compound & system & functional & remark & shortest bond from adsorbate Si to surface N [Å] & shortest bond from adsorbate N to surface Si [Å] & largest-magnitude change in Si-N bond length on adsorption (signed) [Å] & largest-magnitude change in C-N bond length on adsorption (signed) [Å] & largest-magnitude change in Si-H bond length on adsorption (signed) [Å] \\
\hline
SiH(NMe2)3 adsorbed on bare β-Si3N4(0001) & coverage 0.67 × 10¹⁴ cm⁻², molecular state & r2SCAN+rVV10 & the surface is metastable, as it has a lower form; at best metastable, as a reacted form is lower in r2SCAN+rVV10 & 2.22 & 1.88 & 0.192 & 0.060 & -0.020 \\